W2NbTa3C6 (space group P-62m)
functional: DFT (PBE)
remark: doubtful: it includes the strain energy of another functional's geometry
excess enthalpy over a mechanical mixture of P-6m2 TaNbC2 and P-6m2 TaWC2: 15.64 meV per atom